Computed values

DFT-r2SCAN run on orthorhombic Li2KBO3 (#62), (100) surface plane, outermost layer K, subsurface O finished: tensile surface stress averaged over directions = -0.3 N/m
DFT-r2SCAN run on Y6RuO12 (R-3), (21-34) surface, ending in 2 O over Y2O finished: tensile surface stress averaged over directions = 0.4 N/m
DFT-r2SCAN run on cubic perovskite CsHgF3 (Pm-3m), (100) surface, ending in half a plane of CsF over HgF2 finished: tensile surface stress averaged over directions = -0.2 N/m
DFT-r2SCAN run on Nb6MoMn (I4/mmm), (100) surface, ending in Nb6MoMn over Nb6MoMn finished: tensile surface stress averaged over directions = 2.6 N/m
DFT-r2SCAN run on CuAu-type InMg, (101) surface plane, outermost layer InMg, subsurface InMg finished: tensile surface stress averaged over directions = 1.2 N/m
DFT-r2SCAN run on YPdZn (Pnma), (100) surface, ending in Y over Zn finished: tensile surface stress averaged over directions = 0.9 N/m
DFT-r2SCAN run on hexagonal yttrium gold silicide (YAuSi) (#194), (0001) surface plane, outermost layer a half layer of Y, subsurface AuSi finished: tensile surface stress averaged over directions = -0.9 N/m
DFT-r2SCAN run on cubic barium bismuth oxide (Ba3Bi4O12) (#229), (110) surface plane, outermost layer a half layer of Ba2Bi2, subsurface O finished: tensile surface stress averaged over directions = 1.1 N/m
DFT-r2SCAN run on tetragonal La-Ag-Zn compound La5Ag4Zn (#123), (105) surface plane, outermost layer La5Ag4Zn, subsurface La5Ag4Zn finished: tensile surface stress averaged over directions = 0.8 N/m
DFT-r2SCAN run on NiSi2 (Cmce), (201) surface, ending in Si over Ni2Si2 finished: tensile surface stress averaged over directions = 3.5 N/m
DFT-r2SCAN run on orthorhombic niobium vanadium phosphide (NbVP) (#62), (210) surface plane, outermost layer P, subsurface Nb finished: tensile surface stress averaged over directions = 2.2 N/m
DFT-r2SCAN run on γ''-NbNi3 (I4/mmm), (101) surface, ending in half a plane of Ni over Ni and Nb finished: tensile surface stress averaged over directions = 2.1 N/m
DFT-r2SCAN run on tetragonal titanium niobium nitride (TiNbN2) (#123), (100) surface plane, outermost layer a half layer of NbN, subsurface TiN finished: tensile surface stress averaged over directions = 2.7 N/m
DFT-r2SCAN run on monoclinic Y-Mg-Pd compound YMg11Pd (#12), (001) surface plane, outermost layer a half layer of MgPd, subsurface 2 Mg finished: tensile surface stress averaged over directions = 0.2 N/m
DFT-r2SCAN run on monoclinic La-Co-Ga compound La3Co2Ga3 (#12), (20-1) surface plane, outermost layer a half layer of La, subsurface LaGa finished: tensile surface stress averaged over directions = 0.6 N/m
r2SCAN+rVV10 run on cinnabar-type HgSe, (10-12) surface plane, outermost layer Se, subsurface Hg finished: tensile surface stress averaged over directions = 0.1 N/m
DFT-r2SCAN run on cubic Ca-Tl compound Ca3Tl (#225), (111) surface plane, outermost layer a half layer of Ca, subsurface Ca and Tl finished: tensile surface stress averaged over directions = 1.7 N/m
DFT-r2SCAN run on triclinic bismuth niobium oxide (BiNbO4) (#2), (011) surface plane, outermost layer O, subsurface O and O finished: tensile surface stress averaged over directions = -0.4 N/m
DFT-r2SCAN run on monoclinic magnesium platinum gold oxide (MgPtAu2O4) (#10), (11-1) surface plane, outermost layer 2 O, subsurface MgPtAu2 finished: tensile surface stress averaged over directions = 1.8 N/m
DFT-r2SCAN run on tetragonal dysprosium copper antimonide (DyCuSb2) (#129), (101) surface plane, outermost layer Sb, subsurface CuSb finished: tensile surface stress averaged over directions = 1.6 N/m
DFT-r2SCAN run on orthorhombic Sc-Zn compound Sc2Zn3 (#63), (021) surface plane, outermost layer ScZn, subsurface Zn finished: tensile surface stress averaged over directions = 0.5 N/m
r2SCAN+rVV10 run on orthorhombic lanthanum gold selenide (La5AuSe4) (#71), (001) surface plane, outermost layer a half layer of LaAu, subsurface LaSe finished: tensile surface stress averaged over directions = 0.7 N/m
r2SCAN+rVV10 run on tetragonal zinc tin selenide (Zn2SnSe4) (#121), (101) surface plane, outermost layer Se, subsurface Zn finished: tensile surface stress averaged over directions = -0.1 N/m
DFT-r2SCAN run on O3-TiNaS2, (10-14) surface plane, outermost layer S, subsurface NaTi finished: tensile surface stress averaged over directions = 1.1 N/m